Ta$_2$NbSe$_{12}$I (P$\bar{4}$2$_1$c) | PET-OMat-S (machine-learned potential) | atomic volume: 29 Å³/atom